Q: What does HSE06-D3(BJ)//r²SCAN+rVV10 give for the reaction O-[C3H9Si]* + Ru(EtCp)2 → O-Ru(EtCp)* + [C3H9Si]EtCp (Ru(EtCp)2 = bis(ethylcyclopentadienyl)ruthenium) at a full inhibitor layer of (dimethylamino)trimethylsilane (bound by SiMe3(NMe2) + H* → SiC3H9* + C2H7N; 2.5 per nm²), less one molecule per cell, on OH-terminated amorphous HfO$_{2}$ (6.7 OH nm⁻²) (lateral cell area: 1.19 nm²) (remark: not checked against measurements; a higher saddle may lie on the way; an unconfirmed saddle; one patch of a glass that a learned potential made)?
A: The transition-state energy referenced to the reactants at infinite separation is 3.57 eV and the ΔE‡ (from the adsorbed state) is 4.82 eV.

Task: estimate the CCSD(T)//ωB97X-D3(BJ) result for dissociative ionization of gas-phase CF$_{3}$Cl by electron impact to give CF$_{2}$Cl⁺ + F + 2e⁻.
Answer: thermodynamic energy threshold E$_{thr}$ at 0 K 13.75 eV

Q: What does r²SCAN on HSE06 geometries give for carbon-site chlorine in beta-SiC (3C polytype, charge +2, spin 1/2, about Td symmetry, nucleus: Si with 3 C at 1.82 Å and 1 Cl at 2.31 Å, with the most spin, mean of 4 alike) (remark: the cell is far too small for this state; the isotropic part lacks core polarization)?
A: The ²⁹Si Fermi contact term is -21.3 MHz and the ²⁹Si anisotropic hyperfine parameter b (with A∥ = a + 2b) is -7.33 MHz.

Task: estimate the PBE0-D3(BJ)//ωB97X-D3(BJ) result for the gas-phase dissociative electron attachment e⁻ + GeMe2(CF3) → GeMe(CF3) + CH3⁻ (remark: not checked against measurements).
Answer: thermodynamic energy threshold E$_{thr}$ at 0 K 2.19 eV

Q: What does PBE0-D3(BJ)/SMD//B3LYP-D4 give for aqueous Si-H bond oxidation with AcOOH as the oxidant in the SiH(GeH$_{3}$)$_{2}$-H cluster used to model SiGe (oxidation in a single elementary step, 1 molar etchant, 3 more waters included explicitly) (remark: this method missed its lab check; B3LYP-D4 and ωB97M-V disagree, so the saddle may be misplaced)?
A: The Gibbs free energy of activation ΔG‡ at 25 °C for the greatest climb from the reactants or any previously reached minimum is 112.5 kJ mol⁻¹ and the log10 of the Eyring rate constant per bond (s⁻¹) at 25 °C and 1 M etchant is -6.9.

Q: What does ωB97M-V//ωB97X-D3(BJ) give for gaseous SiH3(tBu) (name: (tert-butyl)silane) (remark: not checked against measurements)?
A: The IP_vert is 9.95 eV and the AIE is 8.96 eV.

Q: What does r²SCAN give for a Zn atom (bonded to 4 O; 2.21 Å from the defect) at an O vacancy (charge +2; the missing O was bonded to 1 In and 2 Zn; nearest metals Zn at 2.2 Å, In at 2.4 Å, Zn at 3.0 Å, Ga at 3.1 Å and Ga at 3.2 Å) in amorphous InGaZnO$_{4}$ with a low mass density of 5.24 g cm⁻³ (remark: not checked against measurements; a learned potential made the glass; without the cell's charged background, about 0.2 eV higher per unit of positive charge; with the core hole its sign may differ)?
A: The Zn 1s binding energy shift in the initial-state approximation, relative to the Zn mean in the pristine film is 0.78 eV and the initial-state ΔBE(Zn 1s) vs. the same atom without the defect is 0.72 eV.

Task: estimate the optB86b-vdW on r²SCAN geometries result for La on Ti's site in TiSi2 [Fddd] (remark: not checked against measurements).
Answer: La impurity formation energy, referenced to bulk La and bulk Ti 4.26 eV

Task: estimate the r²SCAN+rVV10 result for monolayer H-MoTe2 on a polar monolayer of α-In2Se3-type Ga2S3 (1×1 on 1×1 cells, the polar layer strained to fit, as the polar layer's dipole switches from away from H-MoTe2 to toward it) (remark: not checked against measurements).
Answer: ΔE/A 1.31 meV/Å^2, change in electrostatic potential difference (top vacuum minus bottom vacuum) 3.095 V, change in the valence band offset (H-MoTe2's edge minus the polar layer's) -1.477 eV and change in the mean electrostatic potential at H-MoTe2's atoms relative to the polar layer's 1.462 V

Q: What does r²SCAN give for zinc blende Al0.67Sc0.33N with Lu on 8.33% of the cation sites (stress-free, one quasi-random Al28Sc16Lu4N48 cell) (remark: not checked against measurements)?
A: The total energy relative to the wurtzite structure is 128.0 meV per formula unit.

Q: What does r²SCAN+rVV10 give for the etch step (*N)3Si(NH2) + HF(g) → (*N)3SiF + NH3(g) (HF replacing NH2) on β-Si3N4(10-10) with 4.5 NH2 and 4.5 NH per nm² (1.32 nm² cell) (remark: the saddle covers only a later part of the step; so low a frequency is only rough)?
A: The lower limit for the imaginary reaction-coordinate frequency of the activated complex is 114 cm⁻¹.

Q: What does r²SCAN+rVV10//rev-vdW-DF2 give for CH$_{3}$C on W(110) (remark: the same calculation in rev-vdW-DF2 missed its lab check)?
A: The reaction energy of formation from gaseous CH$_{4}$ and gaseous H$_{2}$ is 0.41 eV.

Task: estimate the RPBE//r²SCAN+rVV10 result for a rearranged configuration of the OH-covered amorphous SiO$_{2}$ surface after exchange of 2.8 OH groups per nm² for F (lateral cell area of 1.45 nm²) (remark: one patch of a glass that a learned potential made).
Answer: surface-modification-induced change in vacuum level relative to the electrostatic potential at the slab center 0.63 eV

Q: What does vdW-DF2 give for C2H6 adsorbed on bare Ir(111) (coverage 0.98 per nm², intact) (remark: the same calculation in r2SCAN+rVV10 missed its lab check)?
A: The electronic adsorption energy ΔE$_{ads}$, exothermic negative is -0.23 eV.

Q: What does HSE give for Ti_W defect in a free-standing 2H-WSe$_{2}$ monolayer (remark: such values missed their lab check)?
A: The (-1/-2) thermodynamic transition level above the valence band edge is 1.63 eV, the (-1/-2) thermodynamic transition level below the conduction band edge is 0.44 eV and the ε(-1/-2) vs. vacuum is -3.84 eV.

Q: What does binary-encounter-Bethe (BEB) theory on Hartree-Fock orbitals with an ωB97M-V threshold give for gaseous Si(vinyl)3 (name: trivinylsilicon) (remark: not checked against measurements)?
A: The ⟨σ$_{ion}$ v⟩ for Maxwellian electrons at kT_e = 2 eV is 1.1e-15 m³/s, the ⟨σ$_{ion}$ v⟩ for Maxwellian electrons at kT_e = 3 eV is 6e-15 m³/s, the ⟨σ$_{ion}$ v⟩ for Maxwellian electrons at kT_e = 5 eV is 3e-14 m³/s and the ⟨σ$_{ion}$ v⟩ for Maxwellian electrons at kT_e = 10 eV is 1.4e-13 m³/s.